crystal & space group & functional & result \\
\hline
KLiBe2Cl6 & R-3 & r2SCAN+rVV10 shifted to the HSE06 gap & refractive index at 589 nm (E ⊥ c) 1.64; refractive index n_c at 589 nm 1.58 \\
Li2PaMoO6 & P-1 & r2SCAN shifted to the HSE06 gap & index of refraction at 12° to the b-axis for a wavelength of 589 nm 1.74; principal refractive index at 589 nm (axis nearly normal to the ab plane) 1.95; real part of the refractive index at 589 nm with the electric field 39° off the a axis 1.97 \\